{"compound": "P63/mmc Nb4AlC3(0001) on Pnnm PtO2(110)", "method": "r2SCAN+rVV10", "remark": "this method failed a lab check: work of separation", "work of interfacial separation [J/m²]": 5.09}
{"compound": "S in place of Si at the interface of C54-TiSi2(010) on Si(001)", "system": "1.35×10¹⁴ per cm²", "method": "DFT-r2SCAN", "remark": "an idealized interface; this method failed its lab check", "change in n-type Schottky barrier height (doped − undoped) [eV]": -0.06}
{"compound": "Cr3Ta/ZrO2", "method": "r2SCAN with HSE06 band edges", "remark": "a learned potential made the glass; doubtful", "Schottky barrier Φp [eV]": 3.873}
{"compound": "MgIn2S4(100) on a SrBi2Ta2O9(100) substrate", "method": "r2SCAN+rVV10 with HSE06 band edges", "valence band discontinuity ΔEv (positive if higher in the film) [eV]": 1.59, "conduction band discontinuity ΔEc (positive if higher in the film) [eV]": 0.58}
{"compound": "Cr3Si/Si(100) contact", "method": "DFT-r2SCAN", "interfacial energy γ [J/m²]": 1.80}
{"compound": "Cu3Au(111)/ZrO2-ended BaZrO3(001)", "method": "r2SCAN+rVV10", "equilibrium interfacial distance d0 [Å]": 2.26}
{"compound": "ZrH2(101) on top of tetragonal GeO2(100)", "method": "r2SCAN+rVV10", "minimum interfacial distance [Å]": 2.04, "interface dipole potential step ΔV [eV]": -1.98}
{"compound": "NiSi2(111) on top of Bi(0001)", "method": "r2SCAN+rVV10", "work of interfacial separation [J/m²]": 0.72, "minimum interfacial distance [Å]": 2.77, "work function of the film minus that of the substrate [eV]": 0.72}